Computed values

nitrogen-on-oxygen substitutional defect in InGaZnO4 (amorphous, low density, 4.75 g/cm³), mean value over the sites / DD-PBE0 (remark: a learned potential made the glass; not checked against measurements, and a related check on crystals missed; a single hole may be bound too weakly) / (+/0) charge transition level below the CBM 1.93 eV / (0/-) charge transition level below the CBM 1.28 eV / (+/0) charge transition level above the VBM 2.22 eV / (0/-) charge transition level above the VBM 2.87 eV
N on O's site in amorphous Ga-Zn oxide (Ga:Zn = 1:5), at an O site originally bonded to Ga at 1.80 Å, Ga at 1.82 Å, Zn at 1.96 Å / DD-PBE0 (remark: a learned potential made the glass; not checked against measurements, and a related check on crystals missed; one site in one model; includes a lasting rearrangement of the glass) / (+/-) charge transition level below the CBM 1.65 eV / (+/-) charge transition level above the VBM 2.00 eV